Computed values

According to mBEEF, substitutional Pb on the In site (site 1 of 3) in In₃Ga₃P₂Sb₄ (space group Cm, no. 8) (1 in 9) (remark: doubtful: it includes the strain energy of another functional's geometry) has a substitution energy E_sub of 0.83 eV.

At the HSE level, Ag₈Cd₄Sn₄Te₁₅Se (space group Cm, no. 8) shows a calculated maximum gap around the Fermi energy of 0.601 eV and a calculated gap between the highest occupied and lowest unoccupied levels of 0.601 eV.

According to r2SCAN+D3(BJ), the (101̄0) Zr₂Ga surface (space group P6₃/mmc, no. 194) (12.5 Å film) has a vacuum work function of 3.70 eV.

At the r²SCAN level, a neutral Cl vacancy defect in Fr₂MoCl₆ (space group Fm3̄m, no. 225) (36-atom cell, from the pure elements) (remark: doubtful: the cells may differ in a second way, such as a distortion that only some of them made, so their differences needn't come from the stated change) shows an E_form of 1.65 eV.

At the HSE level, In₃Ga₂As₃Sb₂ (space group Imm2, no. 44) shows a calculated band gap Eg of 0.20 eV.

At the GGA-PBEsol level, the (110) ZrPdIn₂ surface (space group P4/mmm, no. 123) (6.8 Å film) (remark: doubtful) shows an average DOS within approximately ±0.2 eV of the Fermi level of 0.719 states/eV per atom.

According to HSE, substitutional I on the Se site (next to 2 Cu and 3 Sc) in ScCuSe₂ (space group P2/m, no. 10) (1 in 16) has a calculated maximum gap around the Fermi energy of 1.076 eV and a calculated gap between the highest occupied and lowest unoccupied levels of 0.000 eV.

According to GGA-PBEsol, substitutional Lu on the Ag site in chalcopyrite silver aluminum telluride (1 in 10) (remark: doubtful) has a substitution energy E_sub of 0.77 eV.